{"compound": "Hf5N2", "space_group": "C2/c", "method": "DFT-r2SCAN", "electronic density of states at the Fermi level N(E_F) [per eV per atom]": 0.56}